Calculated properties

Neutral interstitial platinum in PtAu2 (I4/mmm, #139) (27-atom supercell) was studied in mBEEF (remark: doubtful), where its electronic density of states near the Fermi level (within about 0.4 eV) equals 0.534 states/eV per atom. A neutral magnesium vacancy (next to 6 La, 6 Mg and 2 Sr) in SrMg6La5 (C2/m, #12) (24-atom supercell) was studied in TASK, where its electronic density of states near the Fermi level (within about 0.4 eV) equals 0.916 states/eV per atom. A neutral gallium vacancy (site 1 of 3) in Y2MnPt3Ga4 (P-4m2, #115) (30-atom supercell) was studied in DFT-PBEsol, where its electronic density of states near the Fermi level (within about 0.4 eV) equals 0.561 states/eV per atom, its spin polarization P close to the Fermi level equals -12.32 %, its net spin magnetisation per cell equals 8.072 Bohr magnetons and its maximum spin magnetic moment on a single atom equals 2.962 Bohr magnetons. Ta substituting for In (site 2 of 3) in Pt3In2 (P63/mmc) (1 in 16) was studied in r²SCAN+SOC, where its electronic density of states near the Fermi level (within about 0.4 eV) equals 0.275 states/eV per atom. An indium-on-zinc substitution in HfCu4Zn4 (I4/mmm, #139) (1 in every 12 substituted) was studied in MS0, where its electronic density of states near the Fermi level (within about 0.4 eV) equals 0.317 states/eV per atom. A neutral molybdenum vacancy (site 2 of 2) in Mo2Ir3Rh3 (P-6m2, #187) (24-atom supercell) was studied in DFT-HSE06, where its electronic density of states near the Fermi level (within about 0.4 eV) equals 0.483 states/eV per atom. Within DFT (LDA), a lutetium-on-scandium substitution (12-fold site) in Y2Sc2O (P4/mmm, #123) (1 in every 12 substituted) is found to have an electronic density of states near the Fermi level (within about 0.4 eV) of 1.143 states/eV per atom. Within mBEEF, a molybdenum-on-vanadium substitution (site 2 of 3) in V7Ir (I4/mmm, #139) (1 in every 28 substituted) is found to have an electronic density of states near the Fermi level (within about 0.4 eV) of 0.936 states/eV per atom.